compound & functional & remark & hopping rate per path for step descent at 25 °C [s⁻¹] & hopping rate per path for step descent at 100 °C [s⁻¹] & hopping rate per path for step descent at 250 °C [s⁻¹] & hopping rate per path for step descent at 400 °C [s⁻¹] \\
\hline
Cu adatom at a close-packed step edge on Cu(100) & transition-state theory on PBEsol with r2SCAN+rVV10's prefactor & the same calculation in r2SCAN+rVV10 missed its lab check on barriers & 0.0024 & 2.8 & 8400 & 710000 \\
isolated Ir adatom at an Ti-alloyed B-type step edge on Ir(111) (Ti in alternate edge sites) & transition-state theory on PBEsol with r2SCAN+rVV10's prefactor & the same calculation in r2SCAN+rVV10 missed its lab check on barriers; the adatom is metastable, as it's lower once it enters or rearranges the surface; the added element's arrangement is assumed & 5.8 & 1200 & 540000 & 1.6e+07 \\
single Ru adatom at an A step (with a square microfacet), with Al in every third site of its edge, of Ru(0001) & transition-state theory on r2SCAN+rVV10 with PBEsol's prefactor & this method missed its lab check on barriers; the slab's magnetism may be an artefact; the added element's arrangement is assumed & 7.7e-05 & 0.16 & 970 & 120000 \\
lone rhodium adatom at an A step on Rh(111) whose edge has silver in every second site & transition-state theory on RPBE with PBEsol's prefactor & the same calculation in r2SCAN+rVV10 missed its lab check on barriers; the adatom is metastable, as it's lower once it enters or rearranges the surface; the added element's arrangement is assumed & 2.9e-07 & 0.0018 & 39 & 9900 \\